First-principles data

Pd6FeAl2 (Fmmm, no. 69) was studied in OFR2, where its net magnetic moment μ equals 0.42 μB per atom.
Within r2SCAN, Sr3CoZnO6 (R-3c, no. 167) (spins ferromagnetic) is found to have a net magnetic moment μ of 0.09 μB per atom.
Within N12, Co2Ru4Ni6Cu3 (C2/m) (-2.25% uniaxial strain along [010]) is found to have a net magnetic moment μ of 0.12 μB per atom.
MnPtAg2 (P4/mmm) (at 2.5 GPa) was studied in PBEsol, where its net magnetic moment μ equals 1.18 μB per atom.
Within AM05, MoCr2AlC2 (P63/mmc, no. 194) is found to have a net magnetic moment μ of 0.37 μB per atom.
Mn2Fe3Co2 (Cm, no. 8) was studied in HSE06, where its net magnetic moment μ equals 2.71 μB per atom.
Fr2CuF5 (P4/mmm, no. 123) was studied in PBEsol, where its net magnetic moment μ equals 0.12 μB per atom.
Within HSE06, Ti4VSe8 (C2/m, no. 12) is found to have a net magnetic moment μ of 0.19 μB per atom.